{"compound": "CaCdPb(10-10) slab", "space_group": "P-62m, no. 189", "system": "13.3 Å thick film", "method": "DFT-LDA", "WF [eV]": 2.76}
{"compound": "LaZrPd2Sb2(11-20) slab", "space_group": "P-3m1, no. 164", "system": "9.1 Å thick film", "method": "optB86b-vdW", "WF [eV]": 3.84}
{"compound": "Zr6NbRh5", "space_group": "Immm", "system": "(001) surface, 6.9 Å film", "method": "DFT (PBEsol)", "WF [eV]": 4.12}
{"compound": "PdAu8", "system": "(110) film, about 12 Å thick ({100} on the underlying cubic axes), with Pt for the outermost Au", "method": "hybrid DFT (HSE06)", "WF [eV]": 5.86}
{"compound": "Au4Al(110) slab", "space_group": "I4/m, no. 87", "system": "10.2 Å thick film", "method": "SCAN+rVV10", "WF [eV]": 5.31}
{"compound": "Ni2CuAl(100) slab", "space_group": "I-4m2, no. 119", "system": "7.1 Å thick film", "method": "MGGAC", "WF [eV]": 4.74}
{"compound": "Ta3WMo2", "system": "film, in (100) orientation,, ~9 Å thick, indexed on the ordered crystal's axes, outermost Mo replaced by Nb", "method": "DFT (r2SCAN)", "WF [eV]": 4.87}
{"compound": "VMn2Zn(110) slab", "space_group": "P4/mmm, no. 123", "system": "4.1 Å thick film", "method": "DFT (r2SCAN)", "remark": "doubtful", "WF [eV]": 4.55}
{"compound": "Mo2CoNi2Si4(10-10) slab", "space_group": "P-3m1, no. 164", "system": "13.0 Å thick film", "method": "SG4", "WF [eV]": 4.64}
{"compound": "Pd3CuZn(010) slab", "space_group": "Cmcm, no. 63", "system": "8.3 Å thick film", "method": "GAM", "WF [eV]": 4.71}
{"compound": "gamma-CuTi-type TiAg(101) slab", "system": "13.5 Å thick film", "method": "r²SCAN+SOC", "WF [eV]": 4.11}
{"compound": "La6Ru2Zn(010) slab", "space_group": "C2/m, no. 12", "system": "7.8 Å thick film", "method": "DFT (PBEsol)", "WF [eV]": 2.90}
{"compound": "SmPtSi(110) slab", "space_group": "I4_1md, no. 109", "system": "5.9 Å thick film", "method": "DFT (PBEsol)", "WF [eV]": 3.56}
{"compound": "Sc3CuZn3Si2", "space_group": "P-62m", "system": "(10-10) surface, 5.5 Å film", "method": "DFT (PBEsol)", "WF [eV]": 3.57}
{"compound": "TaWMoSe6", "space_group": "Cm, no. 8", "system": "2D form, N = 2 layers", "method": "rVV10", "WF [eV]": 5.46}
{"compound": "CoNiB", "space_group": "Fdd2", "system": "(010) surface, 4.6 Å film", "method": "PBEsol+SOC", "WF [eV]": 5.38}
{"compound": "LaY4Se5", "space_group": "R-3m", "system": "(11-20) surface, 6.1 Å film", "method": "hybrid DFT (HSE06)", "WF [eV]": 2.59}
{"compound": "MoIr3Al2(110) slab", "space_group": "P4/mmm, no. 123", "system": "4.1 Å thick film", "method": "DFT (PBEsol)", "WF [eV]": 4.96}
{"compound": "TiPt2(010) slab", "space_group": "Immm, no. 71", "system": "9.4 Å thick film", "method": "hybrid DFT (HSE06)", "WF [eV]": 4.53}
{"compound": "Ni5Al3(100) slab", "space_group": "Pbam, no. 55", "system": "12.4 Å thick film", "method": "DFT (r2SCAN)", "WF [eV]": 4.44}
{"compound": "TiMo2Al2", "system": "(100) film, about 10 Å thick (on the ordered crystal's own axes), with Pt for the outermost Al", "method": "hybrid DFT (HSE06)", "WF [eV]": 4.29}
{"compound": "ScZr2Bi(001) slab", "space_group": "Cmcm, no. 63", "system": "4.3 Å thick film", "method": "hybrid DFT (HSE06)", "WF [eV]": 3.52}
{"compound": "NbPd3Zn2(110) slab", "space_group": "P4/mmm, no. 123", "system": "8.0 Å thick film", "method": "DFT (r2SCAN)", "WF [eV]": 4.44}
{"compound": "Ge3O4", "system": "(010) film, about 12 Å thick, with Se for the outermost O", "method": "DFT (PBEsol)", "remark": "doubtful", "WF [eV]": 4.81}
{"compound": "Ti8Zn(001) slab", "space_group": "I4/mmm, no. 139", "system": "5.9 Å thick film", "method": "DFT (PBEsol)", "WF [eV]": 3.92}
{"compound": "RuSbAs(001) slab", "space_group": "P2_1/c, no. 14", "system": "11.4 Å thick film", "method": "HISS+SOC", "WF [eV]": 4.91}
{"compound": "Co2CuAl2(110) slab", "space_group": "I4/mmm, no. 139", "system": "6.0 Å thick film", "method": "DFT (PBEsol)", "WF [eV]": 4.71}
{"compound": "Ti3CoZn2(110) slab", "space_group": "P4/mmm, no. 123", "system": "8.5 Å thick film", "method": "DFT (PBEsol)", "WF [eV]": 4.31}
{"compound": "AgAuSn(110) slab", "space_group": "F-43m, no. 216", "system": "11.3 Å thick film", "method": "rVV10", "WF [eV]": 4.59}
{"compound": "LaSc5Rh4", "space_group": "P4/mmm", "system": "(110) surface, 9.1 Å film", "method": "DFT (r2SCAN)", "WF [eV]": 3.65}
{"compound": "In2SSeTe", "space_group": "Cm, no. 8", "system": "2D form, N = 3 layers", "method": "rev-vdW-DF2", "remark": "doubtful", "WF [eV]": 5.09}
{"compound": "Zr3Ir2PdAl3(10-10) slab", "space_group": "P-62m, no. 189", "system": "6.2 Å thick film", "method": "r²SCAN+SOC", "WF [eV]": 3.73}